Simulation summary

Q: What does HSE06-D3(BJ)//r2SCAN+rVV10 give for the reaction CuCl2* + PMe3(g) → CuCl2(PMe3)* at a top Cu atom (originally bonded to 3 O) on CuO (111) surface, no adsorbates (1.39 nm² surface cell) (remark: not checked against measurements; a state may be metastable; r2SCAN+rVV10 distorts this crystal's cell)?
A: The reaction energy ΔE for taking up the ligand is -1.01 eV.

Q: What does hybrid DFT (HSE06) give for interstitial H near the interface of GeO2 on Ge(001) (5.0 Å into the amorphous GeO2 from interface 1, bonded to 1 O at charge +1, bonded to 1 O at charge -1) (remark: one site in one model; shallow levels aren't counted; includes a wider rearrangement of the stack; the H stays a proton, with its electrons on the stack's own atoms; its depth differs with its charge)?
A: The thermodynamically stable charge state with the Fermi level at the Ge valence band maximum is 1 e and the stable charge state at the Ge CBM is -1 e.

Task: estimate the r2SCAN ΔSCF on r2SCAN+rVV10 geometries result for an Al atom (bonded to H and 2 C, and to 2 O of the surface) of intact adsorbed AlHMe2 on hydroxylated monoclinic HfO<sub>2</sub>(-111) surface (2.3 terminal OH/nm², 2.3 bridging OH/nm²) (adsorbed at an areal density of 0.76/nm²) (remark: its lab check passed, but had no case like this; its calibration, in a metal, may not carry over; a bond of the surface opens).
Answer: Al 2p3/2 core ionization energy (relative to the vacuum level of the surface with no adsorbate, calibrated using one experimental peak) 78.15 eV

Task: estimate the binary-encounter-Bethe (BEB) theory on Hartree-Fock orbitals with an ωB97M-V threshold result for gaseous TaH2Cl (name: chlorodihydridotantalum) (remark: not checked against measurements).
Answer: total electron-impact ionization cross section at 10 eV 0.217 Å², total electron-impact ionization cross section at 12 eV 0.578 Å² and total electron-impact ionization cross section at 15 eV 1.88 Å²

Task: estimate the hybrid DFT (HSE06) result for Si on Al's site next to interstitial N in wurtzite AlN [P63mc] (charge -1, spin 1/2, about C1 symmetry, nucleus: N with 1 Si at 1.82 Å and 3 Al at 1.89 to 1.90 Å, 1.82 Å from the atom with the most spin, mean of 2 alike) (remark: this charge is never the stable one).
Answer: ¹⁴N principal hyperfine coupling constant (smallest in magnitude) 42.6 MHz, ¹⁴N principal hyperfine coupling constant (middle by magnitude) 42.8 MHz, principal ¹⁴N hyperfine coupling constant of largest magnitude 52.0 MHz and core polarisation term of the ¹⁴N isotropic HFCC -2.16 MHz

Q: What does HSE06 on r2SCAN geometries give for a Ga atom (bonded to 4 O; 2.85 Å from the defect) at an O vacancy holding one H (charge +1; as H on metal; the missing O was bonded to 1 Ga and 2 Zn; nearest metals Zn at 1.8 Å, Ga at 1.8 Å, Ga at 2.8 Å, Zn at 2.9 Å and Zn at 3.4 Å) in a-InGaZnO (In:Ga:Zn = 1:3:6) (remark: such values missed their lab check; a learned potential made the glass)?
A: The ⁷¹Ga C_Q is 13.1 MHz.

Q: What does transition-state theory on r2SCAN+rVV10 give for one Zn adatom at the A step of Al(111), the step with a square microfacet (remark: this method missed its lab check on barriers; only a scale, as the barrier is under 3 kT)?
A: The step-down hop rate per path at 400 °C is 1.3e+11 s⁻¹.

Task: estimate the LAK result for orthorhombic lutetium aluminum silicide (LuAlSi) [Cmcm] (remark: not checked against measurements).
Answer: spin-summed Fermi surface area 16.5 Å⁻², mean Fermi velocity v<sub>F</sub> 8.06 ×10⁵ m/s and electronic density of states at the Fermi energy, N(E<sub>F</sub>) 0.252 states/(eV atom)

Q: What does DFT (PBEsol) give for copper as a solute on the (111) face of cubic Ir [Fm-3m] (surface: vicinal (332) (unreconstructed), step: B (close-packed, triangular microfacet), terrace width: 12.5 Å, line density: 1 Cu/8.1 Å of step, site: substitutional Cu_Ir (top layer, mid-terrace)) (remark: converged only to about 0.04 eV)?
A: The work function change relative to the clean surface is -0.06 eV.

Q: What does DFT (PBEsol) give for the band of the rock of CH3 bonded to N (the 2nd highest in wavenumber of 3 such; one mode per cell) at the reacting site after the step SiMe3(NMe2) → SiMe3* + NMe2* on clean (111) surface of copper (cell area 0.9 nm²) (remark: such values missed their lab check in r2SCAN+rVV10; the product may have lower forms)?
A: The band position (harmonic approximation) is 1078 1/cm.

Q: What does optB88-vdW on rev-vdW-DF2 geometries give for an ordered monolayer of the aminosilane C16H37NSi (O-H* + R-SiMe2(NMe2) → O-SiMe2R* + HNMe2, R = dodecyl) on Si(111), with one OH on each top Si atom (3.13 molecules per nm², 2 per cell) (remark: not checked against measurements; includes a rearrangement of the surface)?
A: The ΔE<sub>rxn</sub> per molecule (vs uncoated surface + gas, negative if favourable) is -1.78 eV.

Q: What does hybrid DFT (HSE06) give for a N dopant on an O site neighboring an O vacancy in hexagonal La<sub>2</sub>O<sub>3</sub> (charge 0, spin 1/2, on the O site with 6 La at a mean 2.73 Å and the O site with 4 La at a mean 2.39 Å, about Cs symmetry, nucleus: N with 4 La at 2.33 to 2.41 Å, part of the defect, 4.62 Å from the atom with the most spin)?
A: The ¹⁴N principal hyperfine coupling constant (smallest in magnitude) is 0.48 MHz, the ¹⁴N principal hyperfine coupling constant (middle by magnitude) is 0.59 MHz, the principal ¹⁴N hyperfine coupling constant of largest magnitude is 1.51 MHz and the core polarisation term of the ¹⁴N isotropic HFCC is -0.10 MHz.

Task: estimate the r2SCAN+rVV10 on rescaled r2SCAN geometries result for the V_N–Cl complex in tetragonal niobium nitride (Nb<sub>4</sub>N<sub>3</sub>) [I4/mmm] (energetically most favorable N site) (remark: not checked against measurements; includes the vacancy's move to another kind of site).
Answer: log10 of the vacancy-to-host-atom ratio at which half of the chlorine is trapped at 100 °C -11.9, log10 of the vacancy-to-host-atom ratio at which half of the chlorine is trapped at 400 °C -6.8 and log10 of the vacancy-to-host-atom ratio at which half of the chlorine is trapped at 800 °C -4.4

Task: estimate the ωB97X-D3(BJ) result for gaseous Cu(nacnac)(OH2)⁺ (doublet, cation of: aqua(N,N'-dimethyl-2,4-pentanediiminato)copper) (remark: a structure keeps a stray imaginary mode).
Answer: distance from central Cu to ligand N 1.983 Å, r(Cu-O) 2.030 Å, N-Cu-N bond angle 101 deg and N-Cu-O bond angle 130 deg

Q: What does r2SCAN on HSE06 geometries give for an As dopant on a Si site neighboring a S dopant on an O site in α-quartz SiO<sub>2</sub> [P3<sub>2</sub>21] (charge 0, spin 1/2, about C1 symmetry, nucleus: As with 3 O at 1.75 to 1.79 Å and 1 S at 2.34 Å, part of the defect, 2.34 Å from the atom with the most spin) (remark: the isotropic part lacks core polarization; in a test radical the isotropic part was over 25% off the all-electron value)?
A: The isotropic part of the ⁷⁵As hyperfine interaction is 3314 MHz and the ⁷⁵As anisotropic hyperfine constant b (A∥ = a + 2b) is 62.6 MHz.

Task: estimate the optB86b-vdW on r2SCAN geometries result for a Cd dopant on a B site in hexagonal titanium boride (TiB<sub>2</sub>) [P6/mmm] (remark: not checked against measurements; may not be converged with the cell's size).
Answer: heat of solution of cadmium (references: bulk Cd and bulk B) 8.15 eV

Task: estimate the optB86b-vdW on r2SCAN geometries result for vacancy-mediated migration of Al in orthorhombic iridium silicide (IrSi) [Pnma] (at a Si lattice site with a paired Si vacancy, cell axes ordered b < a < c) (remark: not checked against measurements).
Answer: impurity–vacancy binding energy (positive if attractive) 0.12 eV

Task: estimate the DFT (PBEsol) result for lanthanum- and potassium-codoped perovskite SrHfO<sub>3</sub>, 1 La and 1 K for Sr per 8 formula units (lowest-energy configuration found, zero stress, space group Pm, pseudocubic axes a ≤ b ≤ c, single-domain response at 0 K and constant strain) (remark: the same calculation in r2SCAN+rVV10 missed its lab check).
Answer: average static dielectric constant 29.6, static κ along the a axis 29.9, total (electronic + ionic) dielectric constant along b 31.2 and ε<sub>c</sub>(0) 27.6

Task: estimate the ωB97M-V//ωB97X-D3(BJ) result for the gas-phase dissociation AsMe2(NiPr2)⁺ → AsMe2 + NiPr2⁺ (rearranged) (remark: not checked against measurements; the ion is at best metastable).
Answer: ΔE of dissociation at 0 K -0.18 eV

Q: What does rev-vdW-DF2 give for CH<sub>3</sub>CCCCH<sub>2</sub>(ads) → CH<sub>3</sub>CC(ads) + CH<sub>2</sub>C(ads) on RhAl(110) (Al/Rh termination, Al precoverage 15.8 nm⁻²) (surface cell area 1.01 nm²) (remark: not checked against measurements; the surface itself rearranges)?
A: The ΔE<sub>rxn</sub> (species adsorbed separately) is 0.01 eV.

Task: estimate the HISS result for the oxygen vacancy near the interface between Al<sub>2</sub>O<sub>3</sub> and In-terminated InAs(001) (1.1 Å into the amorphous Al2O3 from interface 2, the lower cation-terminated (001) face of InAs against Al2O3, at a site bonded to 2 Al + 1 In) (remark: one site in one model; one charge is only metastable; not converged with the cell's size; the same calculation in HSE06 missed its lab check).
Answer: (+1/0) charge transition level above the VBM of InAs 0.61 eV

Task: estimate the r2SCAN + T-matrix result for an I dopant on a C site in β-SiC (in the q = +3 charge state) (remark: not checked against measurements; the defect's scattering is probably a little low; a charged defect's resonance can depend on the cell's size).
Answer: ν<sub>res</sub>, lowest resonant scattering frequency of phonons, sharp or broad, from phase shifts 4.1 THz

Task: estimate the LDA on r2SCAN+rVV10 geometries result for a vacuum-separated ZrO<sub>2</sub> (111) slab containing 10 cation planes and constructed from the non-centrosymmetric orthorhombic structure (space group Pca2_1) (polar axis along c, 4 H<sub>2</sub>O adsorbed on each surface and 1 H⁺ transferred from the positive to the negative surface per 46 Å² cell) (remark: not checked against measurements; the bare film is only metastable).
Answer: total adsorption energy E<sub>ads</sub> of H<sub>2</sub>O per cell, referenced to the clean film (negative = exothermic) -13.857 eV

Task: estimate the harmonic transition-state theory on r2SCAN+rVV10//rev-vdW-DF2 result for HCOOH* → COOH* + H* on Ru(0001) already carrying 5.9 × 10¹⁴ O adatoms/cm² (surface cell area 1.02 nm²) (remark: the same calculation in rev-vdW-DF2 missed its lab check on clean surfaces' barriers; the barrier may be too high, as the path starts above the reactants' lowest state).
Answer: log10(k<sub>f</sub>/s⁻¹) at 200 °C 5.4, log10(k<sub>f</sub>/s⁻¹) at 300 °C 6.6, log10(k<sub>f</sub>/s⁻¹) at 400 °C 7.5 and log10 k<sub>b</sub> (s⁻¹ per site, unit coverages) at 300 °C 5.4

Q: What does DLPNO-CCSD(T)/CBS//B3LYP-D4 plus ωB97M-V/SMD solvation give for Si-H bond oxidation by HO<sub>2</sub>⁻ in water (Si cluster model SiH(SiH<sub>3</sub>)<sub>2</sub>-H) (stepwise oxidation, etchant concentration 1 mol/L, no extra explicit H2O) (remark: this method missed its lab check; the change with temperature is unreliable; with so few waters the barrier may be far off)?
A: The common logarithm of the transition-state theory (TST) rate per bond per second in 1 molar etchant at 80 °C is 6.1.

Q: What does HISS give for an O monovacancy near the interface of ZnO(11-20) capped with amorphous Al<sub>2</sub>O<sub>3</sub> (at a depth of 5.3 Å in amorphous Al<sub>2</sub>O<sub>3</sub> from interface 1, 3-fold coordinated by Al) (remark: one site in one model; a metastable level in HSE06; not converged with the cell's size; the same calculation in HSE06 missed its lab check)?
A: The (+1/0) charge transition level above the VBM of ZnO is 3.36 eV.

Task: estimate the HSE06 on r2SCAN geometries result for an In atom (bonded to 5 O; to 6 O without the defect; 2.47 Å from the defect) at an O vacancy holding two H (charge +2; as one H on metal and a hydroxyl; the missing O was bonded to 4 In; nearest metals In at 2.2 Å, In at 2.2 Å, In at 2.2 Å, In at 2.7 Å and In at 3.8 Å) in amorphous In-Ga mixed oxide with a molar In-to-Ga ratio of 3:1 (remark: such values missed their lab check, which had only other elements; a learned potential made the glass).
Answer: ¹¹⁵In quadrupolar coupling constant C_Q -227 MHz

Q: What does r2SCAN on HSE06 geometries give for a Si dopant on a Hf site neighboring a W dopant on a Hf site in hafnium zirconium oxide (HfZrO<sub>4</sub>) [Pc] (polar orthorhombic phase, Hf and Zr in alternate (001) planes, charge +1, spin 1/2, about C1 symmetry, nucleus: Hf with 7 O at 2.02 to 2.29 Å, 3.75 Å from the atom with the most spin) (remark: hardly checked against measurements for such a metal; the isotropic part lacks core polarization)?
A: The Hf-177 isotropic HFCC is 4.32 MHz and the ¹⁷⁷Hf dipolar HFC A<sub>dip</sub> (A∥ = A<sub>iso</sub> + 2A_dip) is 0.43 MHz.

Task: estimate the PBE0-D3(BJ)//ωB97X-D3(BJ) result for gaseous SbCl2(OiPr) (name: dichloro(isopropoxo)antimony) (remark: not checked against measurements; the ion is at best metastable).
Answer: adiabatic ionisation energy 9.35 eV

Q: What does CCSD(T)//ωB97X-D3(BJ) give for the gas-phase dissociative electron attachment e⁻ + P(CF3)2 → P(CF3) + CF3⁻ (remark: not checked against measurements)?
A: The E<sub>th</sub> (thermochemical, 0 K) is 0.98 eV.

Task: estimate the RPBE on r2SCAN geometries result for Pt migration by the vacancy mechanism in WC [P-6m2] (on W's site, paired with a vacancy of W) (remark: the same calculation in r2SCAN missed its lab check).
Answer: Q at fixed vacancy concentration 3.06 eV

Q: What does r2SCAN+rVV10 give for the reaction Cl(g) → Cl(surface) on Cl-adsorbed In<sub>0.5</sub>Ga<sub>0.5</sub>As(110) (θ = 12.3 Cl/nm², initially adsorbate-free surface) (1.46 nm² surface cell) (remark: this method missed its lab check on metals; a rebuilt layer, which a real surface needn't reach; the alloy is an ordered stand-in)?
A: The mean energy of reaction for building up this coverage from zero is -2.98 eV.